First-principles data

a mean-field microkinetic model on r2SCAN+rVV10//rev-vdW-DF2 (worse than guessing on published processes) predicts that Ir(111) surface under thermal ALD of Ir with IrH(PF3)4 and 1,3-cyclohexadiene supplied in turn (doses: 10 Pa for 2 s then 100 Pa for 10 s, with 5 s purges, chd: 1,3-cyclohexadiene) (remark: this model missed its lab check; no growth of Ir, with solid C favoured; that may be false, as this functional puts deposition too far uphill; the precursor alone deposits more if its residues can form a compound; a gap in growth may be false, as a full layer can jam in the model) has a net Ir atom uptake per ALD cycle at 400 °C of 0.00 atoms/nm².
B3LYP-D4/C-PCM with 12 explicit outer waters predicts that aqueous [SnCl4(OH)2]²⁻ (octahedral, singlet) has a mean Sn–Cl bond distance of 2.508 Å, an average Sn–OH bond length of 2.054 Å, a number of H-bonds donated to outer-shell waters of 2 and a total number of HBs accepted from the outer solvating waters of 7.
r²SCAN predicts that AlN with 16.7% cation-site B doping in the layered-hexagonal (h-BN-type) phase, layers held planar (in-plane lattice fixed to that of wurtzite (0001) at 0% biaxial strain, one Al40B8N48 special quasirandom structure) (remark: the same calculation in HSE06 missed its lab check) has a computed energy gap (counting any defect levels) of 3.69 eV.
r²SCAN predicts that a Zn atom (bonded to 4 O; 3.36 Å from the defect) at interstitial H (charge +1; as a hydroxyl; nearest metals In at 2.6 Å, In at 2.6 Å, Ga at 2.8 Å, Zn at 3.4 Å and In at 3.5 Å) in amorphous InGaZnO4 of low density (4.75 g/cm³) (remark: such values missed their lab check; a learned potential made the glass) has a ⁶⁷Zn NQCC (C_Q) of 10.6 MHz and a quadrupolar asymmetry parameter ηQ of 0.27.
HSE06 on r2SCAN+rVV10 geometries gives a vacuum-separated ZrO2 (112) slab containing 8 cation planes and constructed from the tetragonal structure (space group P42/nmc) (ε∥ = -1.5% (biaxial), both faces clean, (hkl) in the 3.6 × 3.6 × 5.2 Å setting) (remark: not checked against measurements; the k-mesh can miss a band edge) an electron affinity E_vac − EC (bulk EC, avg. of both faces) of 2.08 eV.
LC-ωPBE-D3(BJ)/SMD//B3LYP-D4 gives the Ge-Si bond-breaking step in wet etching of SiGe (modeled by the Ge(SiH3)(OH)2-SiH3 cluster) by liquid water (3 additional explicit water molecules, pure water, associative mechanism) (remark: this method missed its lab check; ωB97M-V's barriers for Ge and SiGe are far above those from measured etch rates) a ΔG‡ at 25 °C (maximum rise in G from the reactants or any prior minimum) of 170.8 kJ mol⁻¹ and a log10 k (Eyring, per bond, k in s⁻¹, 25 °C, pure water) of -17.1.
transition-state theory on rev-vdW-DF2//r2SCAN+rVV10 gives the reaction hexyne → C6H10* (in which the surface's Si-Si bond parts; hexyne = 3-hexyne) on Si(100)-(2×1) with two H per dimer, one on each dimer atom (1.18 nm² surface unit cell, gas-phase pressure of 10 Pa) (remark: this method missed its lab check on sticking probabilities; with estimated vibrations) a log k (base 10, k in s⁻¹) for the surface reaction from the adsorbed state at 250 °C of -4.9.
scalar-relativistic PBE0 gives an isolated pair of neutral B and Mn atoms (lowest electronic state found, head-on collision, by centre-of-mass energy) (remark: not checked against measurements) a turning-point distance for a collision energy of 1000 eV of 0.3113 Å and a turning-point distance for a collision energy of 3000 eV of 0.1898 Å.
r2SCAN+rVV10 predicts that a Si dangling bond (backed by three Si) near the interface of HfO2/SiO2 on Si(001) (0.6 Å into the Si from interface 4, the lower (001) face of Si against SiO2, total charge 0, reaction: Si• + H2 → Si-H + H) (remark: one path at one site in one model; the released atom ends up bonded, not free; an end point may not be fully relaxed; the path dips below its end; the same calculation in HSE06 missed its lab check) has an EFS relative to neutral DB + H2(g) of 0.51 eV.
r2SCAN+rVV10 on r2SCAN geometries predicts that an extra Cu atom in amorphous LaAlO3 (charge +1, mean over cells) (remark: not checked against measurements; a learned potential made the glass) has a barrier to diffuse 10 Å from its lowest-energy site of 1.72 eV.
transition-state theory on HSE06-D3(BJ)//r2SCAN+rVV10 predicts that the etch step (*GeH)(*Si)2SiH + HF(g) → (*Si)2SiHF + *GeH2 (HF breaking the Si-Ge dimer bond) on Si0.5Ge0.5(100)-(2×1), with one H on each dimer atom (at the Si that starts bonded to H at 1.49, Si at 2.35, Si at 2.36 and Ge at 2.46 Å, whose 2.46 Å bond breaks, 1.22 nm² cell) (remark: r2SCAN+rVV10 missed its lab check on barriers; one random arrangement of the alloy) has a log10 of the forward rate per vacant site (s⁻¹) from the gas at a reactant partial pressure of 1 Torr and 25 °C of -18.7, a log10 of the forward rate per vacant site (s⁻¹) from the gas at a reactant partial pressure of 1 Torr and 250 °C of -9.2, a log10 of the forward rate per vacant site (s⁻¹) from the gas at a reactant partial pressure of 1 Torr and 600 °C of -4.0 and a log10 of the rate constant in s⁻¹ for passage from the adsorbed state through the TS at 25 °C of -11.9.
LAK ΔSCF on r2SCAN geometries gives an In atom (with a share of the trapped electrons; neighbours O at 2.07, 2.18 and 2.22 Å; nearest metal In at 2.84 Å; 1.69 Å from the defect) at an O vacancy (charge 0; the missing O was bonded to 4 In; nearest metals In at 1.7 Å, In at 1.8 Å, In at 2.5 Å, Zn at 2.9 Å and In at 2.9 Å) in amorphous In-Zn oxide (In:Zn = 1:2) (remark: not checked against measurements; a learned potential made the glass; includes a lasting rearrangement of the glass) an In 3d XPS binding energy shift vs. the mean over In atoms in the defect-free film of -0.15 eV.